Calculated properties

DFT-PBEsol predicts that Hf3NbFe4 [P4/mmm] has a magnetic moment per atom of 0.13 μ_B/atom.
PET-OMat-S (machine-learned potential) gives ordered Ta0.5Nb0.5As [Imm2] (biaxially strained by -2.4% in the (001) plane) a ΔE vs. the undeformed cell of 20.37 meV per atom and a mean in-plane stress (negative in compression) of -7.736 GPa.
EAM (force field) gives TiCoCu [I4mm] (+0.8% biaxial strain in the (001) plane) (remark: doubtful: it relaxed to a cell whose proportions differ from the given one's by over 8%) a ΔE vs. the undeformed cell of 0.372 meV per atom and a mean in-plane stress (negative in compression) of 0.568 GPa.
DFT-PBEsol predicts that W3Au [Pm-3n] (-0.8% [111] uniaxial strain) (remark: doubtful) has a DOS near EF (about ±0.2 eV) of 0.620 states/eV per atom.